formula, space group, functional, C44 [GPa], ν_VRH, vL (polycrystal) [km/s], polycrystalline shear wave velocity [km/s], θD^el [K]
tetragonal Co4Ni5, I4/mmm, MACE-MPA-0 (machine-learned potential), 143.5, 0.283, 6.432, 3.539, 529.0
tetragonal Mg2Y3Ag, P4/mmm, PET-MAD-S 1.6 (machine-learned potential), 34.92, 0.287, 4.181, 2.283, 254.8
Ru3ZnSi2, P4/mmm, PET-MAD-S 1.6 (machine-learned potential), 105.2, 0.278, 6.215, 3.446, 490.4
tetragonal TaMo6, I4/mmm, EAM (force field), 109.4, 0.304, 5.976, 3.171, 419.5